Computed values

With HSE06, we obtain for Mg on Hf's site next to Si on Hf's site in monoclinic HfO2 (P21/c) (remark: some electrons of Mg_Hf–Si_Hf(-4) may be the host's own; Mg_Hf–Si_Hf(-4) may not be converged) a net spin moment (charge -4) of 0 μB.